Relaxed structures from a DFT study of the reaction Si-O-H* + Ti(OMe)4 → Si-O-Ti(OMe)3* + MeOH (next cycle's ligand exchange; following O-H* + SiCl4 → O-SiCl3* + HCl and then O-SiCl3* + H2O → O-SiCl2(OH)* + HCl and then O-SiCl2(OH)* + H2O → O-SiCl(OH)2* + HCl and then O-SiCl(OH)2* + H2O → O-Si(OH)3* + HCl; the grafted Si is bonded to one O of the surface) on α-cristobalite SiO2(101) with 4.9 single silanols per nm²

They can include metastable forms, forms that only their symmetry keeps from distorting, and reference structures, such as a clean host or a free molecule. Many lattices were held, and may come from another functional. Learned potentials proposed many of the starting structures, and made any amorphous part.

A slab (18 H, 67 O and 33 Si atoms), relaxed in r2SCAN+rVV10 with the first 40 atoms held:
118
Lattice="12.8567 0 0 -2.0524 12.6918 0 0 0 27.5" pbc="T T F"
H 7.08 2.814 6
H 3.353 5.987 6
H -0.375 9.16 6
H 8.755 12.333 6
H 1.73 0.184 6.474
H 10.859 3.357 6.474
H 7.132 6.53 6.474
H 3.405 9.703 6.474
O 5.86 1.102 7.332
O 2.133 4.275 7.332
O 11.262 7.448 7.332
O 7.535 10.621 7.332
Si 6.589 2.542 7.355
Si 2.862 5.715 7.355
Si -0.866 8.888 7.355
Si 8.264 12.061 7.355
Si 2.254 0.294 7.843
O 9.266 0.518 7.774
Si 11.383 3.467 7.843
O 5.539 3.691 7.774
Si 7.656 6.64 7.843
O 1.812 6.864 7.774
Si 3.929 9.813 7.843
O 10.942 10.037 7.774
O 0 2.816 7.898
O 9.129 5.989 7.898
O 5.402 9.162 7.898
O 1.675 12.335 7.898
Si 5.232 0.017 8.345
O 2.383 1.84 8.29
Si 1.505 3.19 8.345
O 11.512 5.013 8.29
Si 10.634 6.363 8.345
O 7.785 8.186 8.29
Si 6.907 9.536 8.345
O 4.058 11.358 8.29
O 7.806 2.577 8.414
O 4.078 5.75 8.414
O 0.351 8.923 8.414
O 9.48 12.096 8.414
Si 5.383 4.897 8.846
Si 10.773 11.236 8.848
Si 9.105 1.719 8.852
O 10.41 2.671 8.867
O 6.682 5.854 8.864
Si 1.651 8.064 8.853
O 2.951 9.024 8.866
O -0.773 12.187 8.871
O 5.209 0.617 9.849
O 1.539 3.792 9.845
O 10.693 7.023 9.813
O 6.941 10.204 9.814
O 8.893 1.149 10.348
O 5.231 4.322 10.345
O 1.479 7.465 10.345
O 10.513 10.638 10.323
O 9.335 5.282 11.203
O 5.488 8.54 11.2
Si 4.637 0.442 11.349
Si 0.931 3.561 11.321
Si 10.054 6.731 11.258
Si 6.3 9.938 11.265
O 0.175 2.133 11.365
O 1.775 11.739 11.47
O -0.103 4.761 11.647
O 8.984 7.887 11.608
O 3.664 1.675 11.724
O 5.292 11.135 11.659
Si 5.778 4.579 11.848
Si 11.078 10.778 11.83
Si 9.469 1.321 11.854
Si 1.992 7.673 11.868
O -0.304 10.125 11.893
O 10.934 0.665 11.97
O 7.238 3.934 12.078
O 3.471 7.062 12.09
O 5.91 6.15 12.193
O 2.103 9.241 12.234
O 9.61 2.878 12.265
Si 8.791 4.266 12.35
Si 5.008 7.482 12.335
O -1.616 12.328 12.256
O 5.873 0.496 12.393
Si 12.457 1.015 12.39
O 2.109 3.645 12.43
O 11.22 6.782 12.378
O 7.476 9.916 12.375
Si 1.173 10.551 12.39
Si 8.773 9.023 12.745
Si 3.468 2.862 12.817
O 4.732 3.862 12.836
Si -0.327 5.915 12.762
O 0.96 6.893 12.843
O 10.072 9.987 12.825
Si 5.106 12.289 12.776
O 8.459 0.55 12.855
O 9 4.973 13.805
O 5.208 8.161 13.804
O 12.586 1.587 13.901
O 1.138 10.962 13.939
H 9.897 4.92 14.168
O -0.703 5.249 14.201
H 6.107 8.116 14.162
O 8.407 8.313 14.165
O 4.778 11.633 14.237
O 3.274 2.304 14.327
H 8.745 7.421 14.307
H 4.977 10.697 14.358
H 0.158 0.989 14.534
H -0.201 4.479 14.489
H 3.985 1.742 14.703
H 2.156 1.111 14.936
H 3.241 12.38 15.099
O 1.858 0.232 15.255
Si 1.046 11.874 15.278
O 4.452 0.104 15.36
H 0.973 9.95 16.407
O 0.845 10.889 16.545

A slab (3 C, 26 H, 70 O, 33 Si and 1 Ti atoms), relaxed in r2SCAN+rVV10 with the first 40 atoms held:
133
Lattice="12.8567 0 0 -2.0524 12.6918 0 0 0 27.5" pbc="T T F"
H 7.08 2.814 6
H 3.353 5.987 6
H -0.375 9.16 6
H 8.755 12.333 6
H 1.73 0.184 6.474
H 10.859 3.357 6.474
H 7.132 6.53 6.474
H 3.405 9.703 6.474
O 5.86 1.102 7.332
O 2.133 4.275 7.332
O 11.262 7.448 7.332
O 7.535 10.621 7.332
Si 6.589 2.542 7.355
Si 2.862 5.715 7.355
Si -0.866 8.888 7.355
Si 8.264 12.061 7.355
Si 2.254 0.294 7.843
O 9.266 0.518 7.774
Si 11.383 3.467 7.843
O 5.539 3.691 7.774
Si 7.656 6.64 7.843
O 1.812 6.864 7.774
Si 3.929 9.813 7.843
O 10.942 10.037 7.774
O 0 2.816 7.898
O 9.129 5.989 7.898
O 5.402 9.162 7.898
O 1.675 12.335 7.898
Si 5.232 0.017 8.345
O 2.383 1.84 8.29
Si 1.505 3.19 8.345
O 11.512 5.013 8.29
Si 10.634 6.363 8.345
O 7.785 8.186 8.29
Si 6.907 9.536 8.345
O 4.058 11.358 8.29
O 7.806 2.577 8.414
O 4.078 5.75 8.414
O 0.351 8.923 8.414
O 9.48 12.096 8.414
Si 9.106 1.719 8.85
Si 10.773 11.236 8.847
O 10.411 2.672 8.868
Si 5.383 4.895 8.851
O 6.681 5.854 8.863
Si 1.65 8.063 8.856
O 2.951 9.024 8.866
O -0.773 12.186 8.87
O 5.209 0.618 9.848
O 1.534 3.829 9.826
O 10.686 7.026 9.81
O 6.937 10.193 9.819
O 8.909 1.139 10.346
O 1.477 7.465 10.348
O 10.507 10.649 10.326
O 5.239 4.321 10.356
O 9.319 5.292 11.203
O 5.491 8.527 11.218
Si 4.647 0.428 11.349
O 0.237 2.119 11.312
Si 0.931 3.584 11.3
Si 10.052 6.735 11.258
Si 6.301 9.925 11.272
O 1.806 11.715 11.472
O 8.988 7.899 11.607
O 3.659 1.647 11.731
O -0.126 4.749 11.651
O 5.292 11.124 11.663
Si 11.08 10.789 11.831
Si 9.476 1.328 11.851
Si 5.778 4.565 11.867
Si 1.974 7.656 11.88
O -0.304 10.136 11.881
O 10.948 0.682 11.997
O 7.243 3.939 12.11
O 3.459 7.054 12.098
O 5.888 6.135 12.225
Si 12.484 1.039 12.347
O 9.612 2.884 12.251
O 2.085 9.223 12.26
O -1.613 12.341 12.256
O 5.893 0.503 12.379
O 2.133 3.672 12.379
Si 8.8 4.276 12.361
O 11.216 6.78 12.372
Si 4.994 7.473 12.351
O 7.477 9.915 12.383
Si 1.171 10.546 12.396
Si 8.781 9.029 12.749
Si 3.451 2.85 12.798
Si -0.351 5.89 12.794
O 0.951 6.862 12.846
O 10.073 10.004 12.829
Si 5.119 12.29 12.769
O 8.476 0.545 12.853
O 4.739 3.818 12.851
O -0.195 1.716 13.82
O 9.048 4.965 13.815
O 5.185 8.156 13.821
O 1.115 10.977 13.936
H 9.963 4.932 14.144
O -0.741 5.236 14.212
H 6.087 8.124 14.174
O 8.422 8.322 14.172
O 4.798 11.653 14.239
O 3.191 2.273 14.303
H 8.787 7.442 14.328
H 4.917 10.701 14.349
H 12.141 1.419 14.596
H 3.845 1.593 14.629
H -0.092 4.601 14.643
H 2.633 5.089 14.627
H 3.279 12.487 15.017
O 4.473 0.198 15.247
O 1.146 3.811 15.314
Si 1.105 11.895 15.276
O 1.89 0.164 15.363
C 2.088 4.843 15.546
Ti 1.379 1.977 15.693
H 1.559 5.744 15.876
O 12.564 1.528 16.342
H 2.806 4.547 16.319
H 0.982 9.979 16.417
O 1.259 10.888 16.549
H 10.65 12.269 17.014
O 2.348 2.157 17.173
C 12.295 0.549 17.321
H 11.212 0.46 17.454
H 4.128 1.482 17.933
H 2.774 0.331 18.049
C 3.053 1.389 18.116
H -0.113 0.831 18.281
H 2.831 1.758 19.123

A slab (3 C, 26 H, 70 O, 33 Si and 1 Ti atoms), relaxed in r2SCAN+rVV10 with the first 40 atoms held:
133
Lattice="12.8567 0 0 -2.0524 12.6918 0 0 0 27.5" pbc="T T F"
H 7.08 2.814 6
H 3.353 5.987 6
H -0.375 9.16 6
H 8.755 12.333 6
H 1.73 0.184 6.474
H 10.859 3.357 6.474
H 7.132 6.53 6.474
H 3.405 9.703 6.474
O 5.86 1.102 7.332
O 2.133 4.275 7.332
O 11.262 7.448 7.332
O 7.535 10.621 7.332
Si 6.589 2.542 7.355
Si 2.862 5.715 7.355
Si -0.866 8.888 7.355
Si 8.264 12.061 7.355
Si 2.254 0.294 7.843
O 9.266 0.518 7.774
Si 11.383 3.467 7.843
O 5.539 3.691 7.774
Si 7.656 6.64 7.843
O 1.812 6.864 7.774
Si 3.929 9.813 7.843
O 10.942 10.037 7.774
O 0 2.816 7.898
O 9.129 5.989 7.898
O 5.402 9.162 7.898
O 1.675 12.335 7.898
Si 5.232 0.017 8.345
O 2.383 1.84 8.29
Si 1.505 3.19 8.345
O 11.512 5.013 8.29
Si 10.634 6.363 8.345
O 7.785 8.186 8.29
Si 6.907 9.536 8.345
O 4.058 11.358 8.29
O 7.806 2.577 8.414
O 4.078 5.75 8.414
O 0.351 8.923 8.414
O 9.48 12.096 8.414
Si 10.773 11.236 8.847
Si 9.107 1.719 8.85
O 10.411 2.672 8.868
Si 5.383 4.895 8.851
O 6.681 5.854 8.864
Si 1.65 8.063 8.857
O 2.951 9.024 8.866
O -0.774 12.186 8.871
O 5.209 0.618 9.848
O 1.532 3.828 9.826
O 10.688 7.023 9.812
O 6.937 10.194 9.819
O 8.913 1.14 10.348
O 10.499 10.645 10.322
O 5.239 4.321 10.355
O 1.478 7.474 10.352
O 9.32 5.285 11.201
O 5.493 8.524 11.217
Si 4.646 0.423 11.348
O 0.239 2.107 11.305
Si 0.928 3.575 11.299
Si 10.053 6.728 11.258
Si 6.303 9.923 11.272
O 1.808 11.708 11.469
O 8.986 7.889 11.608
O 3.657 1.641 11.733
O -0.132 4.736 11.654
O 5.294 11.121 11.665
Si 11.078 10.78 11.824
Si 9.475 1.326 11.855
Si 5.776 4.565 11.867
Si 1.972 7.66 11.885
O -0.306 10.127 11.861
O 10.947 0.683 12.01
O 7.241 3.938 12.112
O 3.459 7.06 12.1
O 5.886 6.134 12.227
O -1.612 12.331 12.249
Si 12.488 1.029 12.345
O 9.609 2.881 12.261
O 2.077 9.223 12.281
O 5.892 0.498 12.379
O 2.13 3.665 12.378
Si 8.798 4.274 12.361
O 11.213 6.767 12.377
Si 4.994 7.475 12.352
O 7.48 9.911 12.381
Si 1.16 10.548 12.397
Si 8.781 9.021 12.748
Si 3.45 2.847 12.796
O 4.736 3.816 12.848
Si -0.35 5.881 12.795
O 0.95 6.854 12.843
O 10.076 9.992 12.825
Si 5.117 12.285 12.77
O 8.473 0.541 12.854
O -0.166 1.701 13.817
O 9.047 4.967 13.815
O 5.19 8.161 13.82
O 1.07 11.004 13.927
H 9.965 4.943 14.135
O -0.728 5.228 14.218
H 6.091 8.127 14.173
O 8.422 8.315 14.171
O 4.792 11.648 14.24
O 3.193 2.274 14.303
H 8.775 7.428 14.318
H 4.909 10.696 14.35
H 12.098 1.523 14.575
H 3.846 1.594 14.63
H -0.053 4.616 14.65
H 2.694 5.077 14.608
H 3.268 12.472 15.012
O 4.467 0.19 15.246
O 1.176 3.845 15.317
Si 1.086 11.905 15.279
O 1.878 0.187 15.375
C 2.138 4.862 15.529
Ti 1.379 1.993 15.685
H 1.628 5.783 15.834
H 2.844 4.567 16.312
O 12.532 1.743 16.35
H 0.768 10.081 16.534
O 1.266 10.9 16.546
H 11.756 3.579 16.915
O 2.323 2.228 17.181
C 11.882 2.558 17.3
H 10.897 2.137 17.524
H 3.911 1.066 17.786
C 2.932 1.4 18.145
H -0.39 2.61 18.226
H 2.315 0.517 18.345
H 3.065 1.967 19.072

A slab (3 C, 26 H, 70 O, 33 Si and 1 Ti atoms), relaxed in r2SCAN+rVV10 with the first 40 atoms held:
133
Lattice="12.8567 0 0 -2.0524 12.6918 0 0 0 27.5" pbc="T T F"
H 7.08 2.814 6
H 3.353 5.987 6
H -0.375 9.16 6
H 8.755 12.333 6
H 1.73 0.184 6.474
H 10.859 3.357 6.474
H 7.132 6.53 6.474
H 3.405 9.703 6.474
O 5.86 1.102 7.332
O 2.133 4.275 7.332
O 11.262 7.448 7.332
O 7.535 10.621 7.332
Si 6.589 2.542 7.355
Si 2.862 5.715 7.355
Si -0.866 8.888 7.355
Si 8.264 12.061 7.355
Si 2.254 0.294 7.843
O 9.266 0.518 7.774
Si 11.383 3.467 7.843
O 5.539 3.691 7.774
Si 7.656 6.64 7.843
O 1.812 6.864 7.774
Si 3.929 9.813 7.843
O 10.942 10.037 7.774
O 0 2.816 7.898
O 9.129 5.989 7.898
O 5.402 9.162 7.898
O 1.675 12.335 7.898
Si 5.232 0.017 8.345
O 2.383 1.84 8.29
Si 1.505 3.19 8.345
O 11.512 5.013 8.29
Si 10.634 6.363 8.345
O 7.785 8.186 8.29
Si 6.907 9.536 8.345
O 4.058 11.358 8.29
O 7.806 2.577 8.414
O 4.078 5.75 8.414
O 0.351 8.923 8.414
O 9.48 12.096 8.414
Si 10.773 11.236 8.847
Si 9.107 1.719 8.85
O 10.411 2.672 8.868
Si 5.383 4.895 8.851
O 6.681 5.853 8.864
Si 1.65 8.063 8.856
O 2.951 9.024 8.866
O -0.773 12.186 8.871
O 5.212 0.62 9.847
O 1.53 3.825 9.827
O 10.686 7.026 9.81
O 6.936 10.192 9.82
O 8.911 1.14 10.347
O 10.502 10.648 10.324
O 5.237 4.323 10.356
O 1.476 7.472 10.35
O 9.321 5.285 11.198
O 5.492 8.521 11.218
Si 4.645 0.421 11.345
O 0.235 2.112 11.318
Si 0.928 3.578 11.303
Si 10.051 6.73 11.256
Si 6.302 9.92 11.273
O 1.806 11.706 11.455
O 8.982 7.889 11.606
O 3.655 1.638 11.73
O -0.129 4.741 11.656
O 5.291 11.117 11.666
Si 11.076 10.782 11.827
Si 9.474 1.326 11.854
Si 5.775 4.562 11.867
Si 1.97 7.659 11.884
O -0.307 10.13 11.871
O 10.945 0.68 12.008
O 7.242 3.938 12.108
O 3.456 7.056 12.101
O 5.882 6.131 12.233
O 9.609 2.881 12.258
O 2.078 9.223 12.277
O -1.617 12.332 12.259
O 5.886 0.491 12.382
Si 12.483 1.032 12.353
O 2.133 3.665 12.378
Si 8.799 4.274 12.359
O 11.213 6.775 12.372
Si 4.991 7.472 12.353
O 7.477 9.909 12.384
Si 1.164 10.549 12.392
Si 8.779 9.02 12.748
Si 3.451 2.842 12.795
O 4.74 3.808 12.849
Si -0.354 5.887 12.795
O 0.948 6.858 12.845
O 10.073 9.992 12.825
Si 5.116 12.283 12.771
O 8.469 0.542 12.852
O -0.19 1.703 13.829
O 9.045 4.97 13.811
O 5.182 8.16 13.822
O 1.093 11.01 13.921
H 9.96 4.937 14.141
O -0.741 5.239 14.217
H 6.083 8.126 14.176
O 8.425 8.312 14.172
O 4.801 11.645 14.243
O 3.192 2.265 14.3
H 8.776 7.424 14.315
H 4.9 10.69 14.343
H 12.131 1.416 14.599
H 3.848 1.589 14.631
H -0.084 4.613 14.649
H 2.629 5.112 14.56
H 3.277 12.482 15.024
O 4.474 0.195 15.258
O 1.169 3.828 15.295
Si 1.099 11.902 15.279
O 1.888 0.174 15.389
C 2.126 4.852 15.499
Ti 1.376 1.994 15.687
H 1.618 5.75 15.869
H 2.877 4.54 16.233
O 12.556 1.585 16.346
H 0.898 9.999 16.437
O 1.272 10.877 16.535
O 2.332 2.189 17.175
H 10.652 12.454 17.316
C 12.277 0.763 17.457
H 11.192 0.674 17.576
H 4.074 1.437 17.955
H 2.665 0.357 18.078
C 2.995 1.4 18.132
H -0.162 1.2 18.372
H 2.786 1.793 19.132

A slab (3 C, 26 H, 70 O, 33 Si and 1 Ti atoms), relaxed in r2SCAN+rVV10 with the first 40 atoms held:
133
Lattice="12.8567 0 0 -2.0524 12.6918 0 0 0 27.5" pbc="T T F"
H 7.08 2.814 6
H 3.353 5.987 6
H -0.375 9.16 6
H 8.755 12.333 6
H 1.73 0.184 6.474
H 10.859 3.357 6.474
H 7.132 6.53 6.474
H 3.405 9.703 6.474
O 5.86 1.102 7.332
O 2.133 4.275 7.332
O 11.262 7.448 7.332
O 7.535 10.621 7.332
Si 6.589 2.542 7.355
Si 2.862 5.715 7.355
Si -0.866 8.888 7.355
Si 8.264 12.061 7.355
Si 2.254 0.294 7.843
O 9.266 0.518 7.774
Si 11.383 3.467 7.843
O 5.539 3.691 7.774
Si 7.656 6.64 7.843
O 1.812 6.864 7.774
Si 3.929 9.813 7.843
O 10.942 10.037 7.774
O 0 2.816 7.898
O 9.129 5.989 7.898
O 5.402 9.162 7.898
O 1.675 12.335 7.898
Si 5.232 0.017 8.345
O 2.383 1.84 8.29
Si 1.505 3.19 8.345
O 11.512 5.013 8.29
Si 10.634 6.363 8.345
O 7.785 8.186 8.29
Si 6.907 9.536 8.345
O 4.058 11.358 8.29
O 7.806 2.577 8.414
O 4.078 5.75 8.414
O 0.351 8.923 8.414
O 9.48 12.096 8.414
Si 9.104 1.718 8.848
Si 10.778 11.239 8.848
O 10.409 2.672 8.867
Si 5.38 4.894 8.854
O 6.682 5.85 8.866
Si 1.648 8.065 8.85
O 2.954 9.018 8.869
O -0.773 12.191 8.869
O 5.25 0.644 9.835
O 1.554 3.81 9.835
O 10.659 7.006 9.825
O 6.946 10.171 9.827
O 8.895 1.125 10.333
O 1.43 7.48 10.342
O 10.558 10.656 10.337
O 5.2 4.335 10.359
Si 4.651 0.381 11.309
O 0.156 2.12 11.278
Si 0.927 3.54 11.293
O 9.31 5.291 11.266
Si 10.044 6.732 11.29
O 5.527 8.49 11.256
Si 6.324 9.901 11.286
O 1.837 11.642 11.298
O -0.104 4.732 11.641
O 3.616 1.564 11.692
O 9.001 7.903 11.67
O 5.303 11.09 11.665
Si 9.453 1.303 11.841
Si -1.744 10.822 11.846
Si 5.734 4.518 11.879
Si 1.977 7.639 11.856
O 10.922 0.644 11.981
O 3.453 7.005 11.99
O -0.273 10.166 11.966
O 7.206 3.887 12.056
O 9.592 2.861 12.238
O 5.835 6.073 12.313
O 2.106 9.194 12.284
Si 1.246 10.561 12.347
O -1.605 12.373 12.275
O 5.844 0.415 12.399
Si 12.445 1.053 12.354
O 2.093 3.559 12.417
Si 8.749 4.236 12.368
O 11.24 6.767 12.38
Si 4.97 7.434 12.356
O 7.496 9.901 12.398
O 8.442 0.528 12.835
Si 3.435 2.738 12.797
O 4.712 3.717 12.84
Si -0.325 5.876 12.763
O 0.966 6.851 12.846
Si 8.822 9.059 12.796
O 10.104 10.042 12.837
Si 5.103 12.236 12.792
O -0.253 1.736 13.819
O 5.135 8.064 13.848
O 1.347 11.169 13.824
O 8.883 4.862 13.858
H 4.997 9.012 13.973
H 9.777 5 14.198
O -0.677 5.194 14.2
O 4.88 11.505 14.22
O 3.31 2.118 14.3
O 8.679 8.446 14.289
H 8.33 12.163 14.313
H -0.336 4.305 14.357
H 7.937 7.851 14.443
H -0.479 8.689 14.411
H 12.385 1.114 14.558
H 2.469 1.717 14.56
H 4.228 11.953 14.801
H 4.58 0.896 15.117
H 10.953 7.995 15.219
C 8.635 11.991 15.348
C -1.018 8.619 15.361
Si 1.476 11.671 15.357
O 4.789 0.015 15.476
O 9.968 12.459 15.54
H 8.566 10.917 15.55
O -1.419 9.903 15.77
O 0.097 12.386 15.799
H 2.347 9.711 16.034
H 7.955 12.53 16.015
H -0.363 8.176 16.116
O 1.757 10.405 16.337
Ti -1.483 11.565 16.319
O -1.666 11.581 18.096
H -1.504 9.738 19.018
C -1.522 10.807 19.259
H -0.59 11.071 19.769
H 10.495 11.003 19.933

A slab (3 C, 26 H, 70 O, 33 Si and 1 Ti atoms), relaxed in r2SCAN+rVV10 with the first 40 atoms held:
133
Lattice="12.8567 0 0 -2.0524 12.6918 0 0 0 27.5" pbc="T T F"
H 7.08 2.814 6
H 3.353 5.987 6
H -0.375 9.16 6
H 8.755 12.333 6
H 1.73 0.184 6.474
H 10.859 3.357 6.474
H 7.132 6.53 6.474
H 3.405 9.703 6.474
O 5.86 1.102 7.332
O 2.133 4.275 7.332
O 11.262 7.448 7.332
O 7.535 10.621 7.332
Si 6.589 2.542 7.355
Si 2.862 5.715 7.355
Si -0.866 8.888 7.355
Si 8.264 12.061 7.355
Si 2.254 0.294 7.843
O 9.266 0.518 7.774
Si 11.383 3.467 7.843
O 5.539 3.691 7.774
Si 7.656 6.64 7.843
O 1.812 6.864 7.774
Si 3.929 9.813 7.843
O 10.942 10.037 7.774
O 0 2.816 7.898
O 9.129 5.989 7.898
O 5.402 9.162 7.898
O 1.675 12.335 7.898
Si 5.232 0.017 8.345
O 2.383 1.84 8.29
Si 1.505 3.19 8.345
O 11.512 5.013 8.29
Si 10.634 6.363 8.345
O 7.785 8.186 8.29
Si 6.907 9.536 8.345
O 4.058 11.358 8.29
O 7.806 2.577 8.414
O 4.078 5.75 8.414
O 0.351 8.923 8.414
O 9.48 12.096 8.414
Si 5.384 4.898 8.842
Si 10.771 11.236 8.846
Si 9.104 1.717 8.857
O 10.409 2.672 8.866
O 6.683 5.855 8.864
Si 1.651 8.065 8.855
O 2.954 9.021 8.866
O -0.775 12.185 8.871
O 5.242 0.659 9.823
O 10.681 7.014 9.818
O 6.932 10.202 9.816
O 1.536 3.759 9.864
O 5.226 4.331 10.341
O 10.492 10.632 10.317
O 8.904 1.148 10.359
O 1.473 7.484 10.353
O 9.322 5.265 11.212
O 5.499 8.522 11.204
O 1.757 11.687 11.25
Si 4.602 0.408 11.282
Si 0.914 3.516 11.337
Si 10.045 6.714 11.263
Si 6.292 9.932 11.267
O 0.102 2.117 11.36
O 8.973 7.866 11.622
O 3.614 1.632 11.652
O -0.083 4.747 11.663
O 5.271 11.113 11.667
Si 11.06 10.771 11.821
Si 9.424 1.31 11.888
Si 5.747 4.573 11.851
Si 1.97 7.696 11.883
O -0.323 10.121 11.879
O 10.884 0.653 12.065
O 7.209 3.94 12.098
O 3.45 7.089 12.108
O 5.866 6.137 12.237
O 9.566 2.868 12.303
Si 4.989 7.49 12.35
O 2.075 9.264 12.261
Si 1.164 10.599 12.299
O -1.65 12.318 12.253
O 5.79 0.43 12.371
Si 12.426 1.005 12.419
Si 8.764 4.265 12.365
O 11.211 6.758 12.381
O 7.474 9.912 12.372
O 2.068 3.529 12.481
Si 8.765 9.014 12.746
Si 3.465 2.773 12.798
O 4.691 3.824 12.803
Si -0.328 5.903 12.771
O 0.944 6.898 12.847
O 10.068 9.973 12.829
Si 5.037 12.266 12.784
O 8.373 0.556 12.864
O 1.189 11.268 13.745
O 8.973 4.981 13.819
O 5.189 8.196 13.809
O -0.237 1.568 13.924
H 6.096 8.196 14.149
H 9.877 4.944 14.168
O -0.712 5.236 14.208
O 8.404 8.319 14.177
H 4.734 10.604 14.243
O 4.745 11.571 14.235
O 3.438 2.139 14.294
H 8.7 7.408 14.299
H 0.323 1.028 14.512
H -0.212 4.465 14.497
H 4.34 1.917 14.66
H 6.261 3.46 14.886
H 2.373 1.011 14.98
H 7.688 2.4 14.962
O 1.889 0.222 15.32
O 5.86 1.473 15.268
Si 0.791 11.583 15.29
C 6.708 2.607 15.406
H -0.967 10.302 15.813
H 6.822 11.139 15.936
O -0.02 10.35 15.958
O 2.191 11.79 16.056
Ti 5.769 0.03 16.445
H 6.843 2.866 16.463
H 5.707 9.948 16.655
C 6.188 10.923 16.803
O 5.234 11.935 16.974
H 4.136 2.557 17.341
H 6.818 10.865 17.696
O 5.308 0.947 17.919
H 3.251 1.167 18.016
C 4.17 1.76 18.097
H 4.213 2.219 19.089
